Simulation summary

SevenNet-0 (machine-learned potential) run on La2Cu8AlIn (space group Immm) finished: formation energy = -0.25 eV per atom
hybrid DFT (HSE06) run on orthorhombic MgZr3N (magnesium zirconium nitride) (space group Cmcm, #63), Mo_Zr (15-fold site), on 1 of 18 sublattice sites finished: density of states within about 0.4 eV of the Fermi level = 0.435 states/eV per atom
PBEsol+DMFT run on CuAlF6 (space group R-3) finished: largest lasting moment of a d shell in the paramagnet = 1.802 μB, largest instantaneous moment of a d shell = 1.848 μB
vdW-DF3-opt1 run on Mg3Au2Zn4 (space group C2/m), Hg substituting for Zn (next to 2 Au, 6 Mg and 2 Zn), 1 in 16 (remark: doubtful: it includes the strain energy of another functional's geometry) finished: substitution energy = 0.00 eV
r²SCAN+SOC run on hexagonal Zr3Ir2AuAl3 intermetallic (space group P-62m, #189), (10-10) surface, 18.9 Å thick film (remark: doubtful: it includes the strain energy of another functional's geometry) finished: surface energy = 2.22 J/m²
DFT (r2SCAN) run on monoclinic CaBiSbO4 (space group Cm, #8) finished: formation energy = -1.91 eV per atom
vdW-DF run on HfAuAg (space group P4/mmm), (110) surface, 7.5 Å film finished: work function = 4.08 eV
PET-MAD-S 1.6+D3(BJ) (machine-learned potential) run on Sb2Se2S (space group C2/m) finished: bulk modulus = 40 GPa